Calculations on substitutional Cl on the N site in orthorhombic Ta$_{3}$N$_{5}$ (site 8f at 0 0.05 0.12) with r2SCAN with HSE06 band edges (remark: further charges may be stable) yield a (1+/2+) charge transition level above the VBM of 2.22 eV, a (1+/2+) charge transition level below the CBM of 0.01 eV, a (0/1+) charge transition level above the VBM of 2.23 eV and a (0/1+) charge transition level below the CBM of 0.00 eV. With HSE06 hybrid DFT, we obtain for a pair made of substitutional Cl on the C site and substitutional Ga on the Si site in 4H-SiC a (2-/1-) charge transition level above the VBM of 3.10 eV and a (2-/1-) charge transition level below the CBM of 0.04 eV.